Calculated properties

the surface reaction cyclo[CCCH2CH2CCCH2CH](ads) → cyclo[CCCH2CHCCCHCH2](ads) + H(ads) on Rh(211) was studied in harmonic transition-state theory on rev-vdW-DF2 (remark: this method missed its lab check on barriers), where its log10 of the rate constant of the forward reaction in s⁻¹ at 200 °C equals 7.1, its log10 of the rate constant of the forward reaction in s⁻¹ at 300 °C equals 8.2, its log10 of the rate constant of the forward reaction in s⁻¹ at 400 °C equals 8.9 and its log10 of the backward rate constant in site⁻¹ s⁻¹ at 300 °C and unit coverages equals 6.3.
Within harmonic transition-state theory on RPBE//rev-vdW-DF2, the decomposition of surface-bound IrCl2 to surface-bound IrCl and chlorine adatom on Ir(111) (remark: a bond is so stretched that an adsorbate may be little more than its pieces) is found to have a log10 of the rate constant of the forward reaction in s⁻¹ at 200 °C of 10.9, a log10 of the rate constant of the forward reaction in s⁻¹ at 300 °C of 11.2 and a log10 of the rate constant of the forward reaction in s⁻¹ at 400 °C of 11.4.
Within harmonic transition-state theory on r2SCAN+rVV10//rev-vdW-DF2, MoOF4* + AlH2* → MoOF3* + AlH2F* on Mo(110) (remark: the same calculation in rev-vdW-DF2 missed its lab check on barriers) is found to have a log10 k_fwd (s⁻¹ per site, unit coverages) at 200 °C of 9.4, a log10 k_fwd (s⁻¹ per site, unit coverages) at 300 °C of 9.9, a log10 k_fwd (s⁻¹ per site, unit coverages) at 400 °C of 10.3 and a log10 of the backward rate constant in site⁻¹ s⁻¹ at 300 °C and unit coverages of -2.1.
Within harmonic transition-state theory on r2SCAN+rVV10//rev-vdW-DF2, the reaction Ru(CH2CHCH2)(cod)* → Ru(cod)* + CH2CHCH2* on Ru(0001) (cod: 1,5-cyclooctadiene) (remark: the same calculation in rev-vdW-DF2 missed its lab check on barriers; the saddle has no imaginary mode on a rigid slab) is found to have a log10 of the rate constant of the forward reaction in s⁻¹ at 200 °C of 10.8, a log10 of the rate constant of the forward reaction in s⁻¹ at 300 °C of 11.3, a log10 of the rate constant of the forward reaction in s⁻¹ at 400 °C of 11.7 and a log10 of the backward rate constant in site⁻¹ s⁻¹ at 300 °C and unit coverages of 8.3.
Within harmonic transition-state theory on RPBE//rev-vdW-DF2, the decomposition of surface-bound SiCl2CH3 to surface-bound SiClCH3 and chlorine adatom on Cu(111) is found to have a log10 of the rate constant of the forward reaction in s⁻¹ at 200 °C of 8.9, a log10 of the rate constant of the forward reaction in s⁻¹ at 300 °C of 9.6, a log10 of the rate constant of the forward reaction in s⁻¹ at 400 °C of 10.0 and a log10 of the backward rate constant in site⁻¹ s⁻¹ at 300 °C and unit coverages of 10.4.
Within harmonic transition-state theory on optB88-vdW//rev-vdW-DF2, CCHCHCC(ads) → CHCC(ads) + CHC(ads) on mixed-terminated (Al/Ni) NiAl(110) (remark: the same calculation in rev-vdW-DF2 missed its lab check on barriers) is found to have a log10 of the rate constant of the forward reaction in s⁻¹ at 200 °C of -3.6, a log10 of the rate constant of the forward reaction in s⁻¹ at 300 °C of -0.7, a log10 of the rate constant of the forward reaction in s⁻¹ at 400 °C of 1.4 and a log10 of the backward rate constant in site⁻¹ s⁻¹ at 300 °C and unit coverages of 6.2.
splitting of chemisorbed SiIOH into adsorbed SiOH and an iodine adatom on Si-terminated MoSi2(112) with the tetragonal structure was studied in harmonic transition-state theory on RPBE//rev-vdW-DF2, where its log10 of the rate constant of the forward reaction in s⁻¹ at 200 °C equals 11.3, its log10 of the rate constant of the forward reaction in s⁻¹ at 300 °C equals 11.5 and its log10 of the rate constant of the forward reaction in s⁻¹ at 400 °C equals 11.6.
Within harmonic transition-state theory on RPBE//rev-vdW-DF2, the reaction SiF3CH3* → CH3* + SiF3* on Si-terminated C54-TiSi2(111) (remark: the reactant is unbound in this method, so this means little) is found to have a log10 of the rate constant of the forward reaction in s⁻¹ at 200 °C of -8.0, a log10 of the rate constant of the forward reaction in s⁻¹ at 300 °C of -4.6 and a log10 of the rate constant of the forward reaction in s⁻¹ at 400 °C of -2.2.